DFT results

[PET-MAD-S 1.6 (machine-learned potential)] As4Ga3In3P2 (P3m1): shear modulus (VRH average) = 33.86 GPa, polycrystalline Young's modulus (Hill) = 85.90 GPa, stiffness matrix element C11 = 108.7 GPa, stiffness matrix element C12 = 43.46 GPa, stiffness matrix element C13 = 28.78 GPa, stiffness matrix element C33 = 137.6 GPa
[r2SCAN+D3(BJ)] C9H9NO2 (P-1), under biaxial strain of +2.4% in the (001) plane, other dimensions fixed: strain energy per atom = 0.923 meV/atom, average of the two in-plane principal stresses (tension taken as positive) = 0.640 GPa